Computed values

rhombohedral HfZrSnS₆ (space group R3, no. 146) / HSE06+D3(BJ) / lowest zone-center optical phonon frequency (negative if imaginary): 51.08 1/cm
NaIrS2 (space group R3m) / GGA-PBEsol / lowest zone-center optical phonon frequency (negative if imaginary): 106.3 1/cm
rhombohedral ordered ScTe₀.₅S₀.₅ (space group R3m, no. 160), +1% (112̄0) biaxial strain / r²SCAN / lowest zone-center optical phonon frequency (negative if imaginary): 136.4 1/cm
Sn5Si3 (space group P-43m) / r²SCAN / lowest zone-center optical phonon frequency (negative if imaginary): 56.23 1/cm
rhombohedral ordered MgS₀.₅Se₀.₅ (space group R3̄m, no. 166), -1% (0001) biaxial strain / PET-OMAD-S+D3(BJ) (machine-learned potential) / lowest zone-center optical phonon frequency (negative if imaginary): 149.7 1/cm / directionally averaged lattice thermal conductivity κL at 300 K: 8.498 W/(m K) / in-plane (⊥ c) lattice thermal conductivity at 300 K: 7.887 W/(m K) / lattice thermal conductivity κL along c at 300 K: 9.722 W/(m K) / average κL at 300 K (isotopically pure): 8.827 W/(m K)
monoclinic Cu₁₀InSn (space group C2/m, no. 12) / GGA-PBEsol / lowest zone-center optical phonon frequency (negative if imaginary): 48.97 1/cm
tetragonal VSb₂ (space group I4/mcm, no. 140), -3% biaxial strain parallel to (110), zero out-of-plane strain / HISS / lowest zone-center optical phonon frequency (negative if imaginary): 135.6 1/cm
trigonal ordered Mg₀.₅Zn₀.₅S (space group P3m1, no. 156), +1% [11̄00] uniaxial strain / GGA-PBEsol / lowest zone-center optical phonon frequency (negative if imaginary): 73.43 1/cm / directionally averaged lattice thermal conductivity κL at 300 K: 14.85 W/(m K) / in-plane (⊥ c) lattice thermal conductivity at 300 K: 16.14 W/(m K) / lattice thermal conductivity κL along c at 300 K: 12.28 W/(m K) / average κL at 300 K (isotopically pure): 15.44 W/(m K)
cubic NiCuZnAl (space group F4̄3m, no. 216) / GGA-PBEsol / lowest zone-center optical phonon frequency (negative if imaginary): 155.9 1/cm
WC-type ZrTe / GAM / lowest zone-center optical phonon frequency (negative if imaginary): 192.8 1/cm
BaSb2O6 (space group P4/mmm) / PET-OMAD-S (machine-learned potential) / lowest zone-center optical phonon frequency (negative if imaginary): 93.75 1/cm
hexagonal RhZn₂Al₆ (space group P6̄2m, no. 189) / HSE / lowest zone-center optical phonon frequency (negative if imaginary): 82.77 1/cm
rhombohedral Sb₃Se₂ (space group R3̄m, no. 166) / GAM / lowest zone-center optical phonon frequency (negative if imaginary): 12.02 1/cm
tetragonal Ba₂SrLa₃Ca₆ (space group I4mm, no. 107), +1.5% (110) biaxial strain / r²SCAN / lowest zone-center optical phonon frequency (negative if imaginary): 42.73 1/cm
tetragonal Zr₂CuHg (space group P4/mmm, no. 123) / GGA-PBEsol / lowest zone-center optical phonon frequency (negative if imaginary): 83.59 1/cm
cubic AgZrRuRh (space group F4̄3m, no. 216) / PET-OMat-S (machine-learned potential) / lowest zone-center optical phonon frequency (negative if imaginary): 126.5 1/cm